Task: estimate the r2SCAN result for the (100) surface plane of RuSrSi2 (space group P2_1/m, No. 11) (9.0 Å slab).
Answer: average nearest-neighbour interatomic distance 2.548 Å, film thickness measured between the outermost atomic centers 8.014 Å and minimum interatomic distance 2.264 Å

Q: What does HSE06 give for the (110) surface plane of NaCNS (space group Pnma, No. 62) (9.6 Å slab)?
A: The average nearest-neighbour interatomic distance is 1.586 Å, the film thickness measured between the outermost atomic centers is 9.699 Å and the minimum interatomic distance is 1.169 Å.